Calculated properties

Formula & System & Functional & Remark & Thermochemical threshold at 0 K [eV] \\
\hline
the gas-phase dissociative electron attachment e⁻ + CrCp(NH2) → CrCp⁻ + NH2 & - & ωB97M-V//ωB97X-D3(BJ) & not checked against measurements & 2.89 \\
gas-phase dissociative electron attachment e⁻ + AlMe2(StBu) → AlMe(StBu)⁻ + CH3 & - & CCSD(T)//ωB97X-D3(BJ) & not checked against measurements & 1.99 \\
gas-phase dissociative ionization e⁻ + ZnH(NMe2) → ZnH + NMe2⁺ (rearranged) + 2 e⁻ & - & ωB97M-V//ωB97X-D3(BJ) & not checked against measurements & 8.70 \\
the gas-phase dissociative ionization e⁻ + Co(C2Me2)(CO)2(NO) → Co(C2Me2)(CO)(NO) + CO⁺ + 2 e⁻ & C2Me2: 2-butyne & PBE0-D3(BJ)//ωB97X-D3(BJ) & not checked against measurements & 14.64 \\
gas-phase dissociative electron attachment e⁻ + CoCp(CO)(thf) → CoCp(CO)⁻ + THF & thf: tetrahydrofuran & r2SCAN-D4//ωB97X-D3(BJ) & not checked against measurements; a ground state's spin is unsure & -0.59 \\
the gas-phase ion-pair formation e⁻ + Mo(C6H6)(CO) → Mo(C6H6)⁻ + CO⁺ + e⁻ & - & CCSD(T)//ωB97X-D3(BJ) & not checked against measurements; some of this molecule's thresholds have a large triples correction & 15.38 \\
the gas-phase dissociative electron attachment e⁻ + SeMe(NEt2) → Se(NEt2)⁻ + CH3 & - & r2SCAN-D4//ωB97X-D3(BJ) & not checked against measurements & 0.55 \\
gas-phase dissociative ionization e⁻ + Zr(NMe2)2(OH) → Zr(NMe2)(OH) + NMe2⁺ (rearranged) + 2 e⁻ & - & PBE0-D3(BJ)//ωB97X-D3(BJ) & not checked against measurements; a ground state's spin is unsure & 9.80 \\
gas-phase dissociative electron attachment e⁻ + GeCl3(NMe2) → GeCl3⁻ + NMe2 & - & CCSD(T)//ωB97X-D3(BJ) & not checked against measurements & -0.59 \\
gas-phase dissociative ionization e⁻ + Ta(NtBu)(NH2) → Ta(NtBu)⁺ + NH2 + 2 e⁻ & - & CCSD(T)//ωB97X-D3(BJ) & not checked against measurements; spin-contaminated; a ground state's spin is unsure & 11.06 \\
gas-phase dissociative electron attachment e⁻ + AsMe2(OiPr) → AsMe2⁻ + OiPr & - & r2SCAN-D4//ωB97X-D3(BJ) & not checked against measurements & 2.35 \\
gas-phase ion-pair formation e⁻ + FeCpH(CO) → FeCp(CO)⁺ + H⁻ + e⁻ & - & CCSD(T)//ωB97X-D3(BJ) & not checked against measurements; some of this molecule's thresholds have a large triples correction; a ground state's spin is unsure & 8.74 \\